First-principles data

La3YAu4 (P4/mmm) by r2SCAN meta-GGA -> Y-site Vzz 2.99 ×10²¹ V/m², ηQ(Y) 0.00